Computed values

Zn12Ag3Ti (space group P4/mmm), substitutional aluminum impurity at the zinc site (Al_Zn) (site 2 of 5), 8.33% Al by DFT-r2SCAN → D(E) averaged from about 0.4 eV below to about 0.4 eV above EF 0.356 states/eV per atom
GeSi2O6 (space group C2/c), (001) surface, 9.0 Å film by vdW-DF3-opt1 → calculated lowest direct bandgap 2.398 eV
Ca2SnSe4 (space group Pbam), (010) surface, 17.5 Å film by DFT-HSE06 → ⟨dNN⟩ 2.744 Å, film thickness (nucleus to nucleus) 16.85 Å, shortest nearest-neighbor distance 2.599 Å
Ge (space group P43212), Se substituting for Ge (site 1 of 2), 1 in 48 by DFT-HSE06 → calculated widest DOS gap near the Fermi level EF 0.617 eV, calculated electronic gap between occupied and empty levels 0.000 eV
Pt2RuSc3 (space group P-3m1), (10-10) surface, 3.9 Å film by GAM (remark: doubtful: it includes the strain energy of another functional's geometry) → specific surface energy 1.72 J m-2
Ir3Fe (space group Pm-3m), substitutional indium impurity at the iron site (In_Fe), 1 in 8 by TM → spin polarization near EF 25.22 %
Np3ThO4Se4 (space group I4mm) by DFT-PBEsol → average volume per atom 17.3 A^3/atom
LuVO3 (space group Pnma), (100) surface, 11.1 Å film by DFT-PBEsol → work function Φ 3.49 eV